A Ga atom (neighbours O at 1.85, 1.85, 1.87 and 1.88 Å; nearest metal Ga at 2.85 Å; 2.23 Å from the defect) at an O vacancy (charge +2; the missing O was bonded to 3 Ga; nearest metals Ga at 2.2 Å, Ga at 2.5 Å, Ga at 2.5 Å, Ga at 3.0 Å and Ga at 3.6 Å) in a-Ga2O3 was studied in r²SCAN (remark: not checked against measurements; a learned potential made the glass; without the cell's charged background, about 0.2 eV higher per unit of positive charge; with the core hole its sign may differ), where its initial-state Ga 1s binding-energy shift (relative to its element's mean in the defect-free film) equals 0.66 eV and its initial-state Ga 1s binding-energy shift (relative to the same atom without the defect) equals 0.58 eV. Within RPBE on rescaled r2SCAN geometries, a free-standing 1.17 nm thick (001) film of MoSi2 (space group I4/mmm) (9 atomic layers, both faces Si-terminated and cut 1.29 Å above the next Mo layer, with 9.7 N atoms/nm² adsorbed in an ordered layer on the top face, 300 K, current along [010]) (remark: not checked against measurements) is found to have a ballistic conductance per width of 5.05 G₀/nm, a ballistic conductance per cross-sectional area of 0.331 ×10¹⁵ S/m², a ratio to the bulk's ballistic conductance per area of 2.96, a ratio to the bulk's conductivity (at the same constant relaxation time) of 1.83 and a ratio to the clean film's ballistic conductance (along the same crystal direction) of 1.39. Within HSE, Ca on Y's site next to Ca on Y's site in cubic Y2O3 (space group Ia-3) (charge -1, spin 1/2, on the Y site with 6 O at a mean 2.28 Å and the Y site with 6 O at a mean 2.28 Å, about C1 symmetry, nucleus: Ca with 6 O at 2.24 to 2.63 Å, part of the defect, 2.63 Å from the atom with the most spin) (remark: this charge is never the stable one; the isotropic part lacks core polarization) is found to have a principal ⁴³Ca hyperfine value (smallest in size) of 2.29 MHz, a principal ⁴³Ca hyperfine value (middle in size) of 5.20 MHz and a principal ⁴³Ca hyperfine value (largest in size) of 5.23 MHz. Ge on Al's site next to a vacancy of N in wurtzite AlN (space group P63mc) (charge -3, spin 1/2, about Cs symmetry, nucleus: Al with 3 N at 1.91 to 1.92 Å and 1 Ge at 2.37 Å, 2.37 Å from the atom with the most spin) was studied in r2SCAN on HSE06 geometries, where its quadrupole coupling eQVzz/h of ²⁷Al equals -4.61 MHz and its net spin on the atom (in its Voronoi cell) equals 0.025 electrons. An O atom (bonded to 2 In and 1 Ga at 1.86 to 2.10 Å) in amorphous In-Ga-Zn oxide (In:Ga:Zn = 3:2:1) (defect-free, quenched sample 5) was studied in LAK on r2SCAN geometries (remark: such values missed their lab check; a learned potential made the glass), where its quadrupole coupling C_Q of ¹⁷O equals 5.01 MHz. Dissolved Re in WSi2 (space group I4/mmm) (rich limits set by the pure elements or spontaneous vacancies, ignoring other compounds) was studied in PBEsol on r2SCAN geometries (remark: the same calculation in r2SCAN missed its lab check; may not be converged with the cell's size; this route is in doubt), where its equilibrium activation energy of diffusion by W vacancies, from its most stable site (W-rich) equals 9.96 eV and its equilibrium activation energy of diffusion by W vacancies, from its most stable site (Si-rich) equals 8.62 eV. Within ωB97M-V/SMD//B3LYP-D4, the aqueous cleavage of the Si-O bond of Si(OH)2-O in the ring Si(OH)2O(SiH2O) (a cluster model of strained SiO2) by OH⁻ with N(CH3)4⁺ (3 further explicit waters, etchant at 1 mol/L, its parts already together, associative path) (remark: this method missed its lab check) is found to have an electronic energy of the reactant complex relative to the separated reactants of -107.8 kJ/mol, an electronic energy of the first transition state relative to the separated reactants (Si-O forms and 2 H transfers) of -61.5 kJ/mol, an electronic energy of the intermediate relative to the separated reactants (adduct) of -137.3 kJ/mol, an electronic energy of the second transition state relative to the separated reactants (Si-O breaks) of -127.0 kJ/mol and an electronic energy of the product complex relative to the separated reactants of -191.1 kJ/mol. The band of the rock of SiH3 bonded to Ge (2 modes per cell) at the reacting site after the step SiH4(g) → SiH3* + H* (at two bonded surface atoms (bare Ge and bare Ge)) on otherwise H-passivated (110) surface of Si (1.3 nm² cell) was studied in r2SCAN+rVV10 (remark: not checked against measurements; the product may have lower forms), where its infrared intensity (per cell, field normal to the surface) equals 1.2 km/mol. The band of the bend of OH bonded to Ga and W (mixed with the W-F stretch of F bonded to W; the lower in wavenumber of 2 such; one mode per cell) at the reacting site after the step O-H* + WF6 → O-WF5* + HF on a-InGaZnO4 terminated by OH at an areal density of 6.9 nm⁻² (1.2 nm² cell) was studied in r2SCAN+rVV10 (remark: not checked against measurements; one small patch, and a learned potential made the glass; the product may have lower forms), where its infrared intensity (per cell, field normal to the surface) equals 41 km/mol. Within RPBE, CdS (space group P6_3mc, No. 186) (wurtzite structure, in tension along [2-1-10], other stresses relaxed) (remark: not checked against measurements) is found to have an engineering tensile strain at the peak stress of 25 %. Within r²SCAN, an O atom (bonded to 3 In and 1 Ga; 3.33 Å from the defect) at interstitial H (charge -1; as a hydroxyl; nearest metals Zn at 2.5 Å, Zn at 2.6 Å, Ga at 2.6 Å, Zn at 2.7 Å and Zn at 3.0 Å) in In-Ga-Zn oxide (amorphous, 5:1:6 metal atomic ratio) (remark: not checked against measurements; a learned potential made the glass; it may ionize in a larger cell; metals trap two of the electrons, and in HSE06 such forms are almost never as stable as charge +1; includes a lasting rearrangement of the glass; without the cell's charged background, about 0.2 eV higher per unit of positive charge; with the core hole its sign may differ) is found to have an initial-state O 1s binding-energy shift (relative to its element's mean in the defect-free film) of -0.34 eV and an initial-state O 1s binding-energy shift (relative to the same atom without the defect) of 0.12 eV. Within HSE06 on r2SCAN geometries, an O atom (bonded to 1 In and 2 Ga; 3.75 Å from the defect) at an O vacancy holding one H (charge +1; as H on metal; the missing O was bonded to 1 In and 2 Ga; nearest metals Ga at 1.6 Å, Ga at 2.0 Å, In at 2.5 Å, Ga at 3.3 Å and Ga at 3.6 Å) in amorphous In-Ga oxide (In:Ga = 1:5) (remark: such values missed their lab check; a learned potential made the glass) is found to have a quadrupole coupling C_Q of ¹⁷O of 5.86 MHz. the CH3OH* → CH3* + OH* step on p-cymene-precovered Ru(10-15) (0.6 cymene nm⁻²) (1.69 nm² cell, cymene: p-cymene) was studied in rev-vdW-DF2 (remark: this method missed its lab check on clean surfaces' barriers; the search may have missed a lower arrangement of the layer; the clean surface was searched harder than the layer; the clean surface's cell may differ in width), where its energy of the transition state less that on the clean surface, both relative to the gas equals 0.41 eV. The Y_Al-Zn_Al complex in alpha-Al2O3 (space group R-3c, No. 167) (charge +2, spin 3/2, about C1 symmetry, nucleus: Al with 6 O at 1.83 to 2.00 Å, 1.91 Å from the atom with the most spin) was studied in HSE (remark: the ground state is unsure), where its quadrupole coupling eQVzz/h of ²⁷Al equals -3.16 MHz, its field-gradient asymmetry η equals 0.20, its net spin on the atom (in its Voronoi cell) equals -0.008 electrons, its net s spin on the atom (in its PAW sphere) equals -0.003 electrons, its net p spin on the atom (in its PAW sphere) equals -0.005 electrons and its net d spin on the atom (in its PAW sphere) equals -0.001 electrons. Within HSE06 ΔSCF on r2SCAN+rVV10 geometries, a Cl atom (bonded to Ge of the surface; one of 2 alike) of the adsorbed product of the step MoO2Cl* → MoO2* + Cl* (earlier: MoO2Cl2 dissociates at its bond to Cl) on bare Ge(100), with buckled dimers (p(2×2)) (coverage 0.78 per nm²) (remark: its lab check passed, but had no case like this; the product may have lower forms) is found to have a core-level Cl 2p3/2 binding energy (from the vacuum level of the adsorbate-free surface, calibrated to one measured line) of 203.03 eV. Within r2SCAN-D4/SMD//B3LYP-D4, the reaction SiF3-H + HF2⁻ in water with NH4⁺, breaking the Si-H bond (3 further explicit waters, etchant at 1 mol/L, its parts already together, associative path) (remark: this method missed its lab check; rough, as its top isn't a saddle) is found to have a Gibbs energy barrier at 25 °C (largest rise from the reactants or any minimum reached first) of 29.2 kJ/mol and a log10 of the Eyring rate per bond in s⁻¹ (25 °C, 1 mol/L of preassociated etchant) of 7.7.